DFT results

According to r²SCAN, the (110) surface of TaH in Cccm (ending in half a plane of Ta over TaH2) has a displacement of surface tantalum atoms away from the middle of the slab of -0.27 angstrom.
According to r²SCAN with HSE06 band edges, interstitial S in olivine-type Mg2SiS4 in Pnma (in the growth that favours it most) has a formation energy at the VBM for charge state +3 of 0.95 eV, a formation energy at the VBM for charge state +2 of 0.30 eV, a formation energy at the VBM for charge state +1 of 0.87 eV, a formation energy at the VBM for charge state 0 of 1.60 eV, a formation energy at the VBM for charge state -1 of 5.15 eV and a formation energy at the VBM for charge state -2 of 7.91 eV.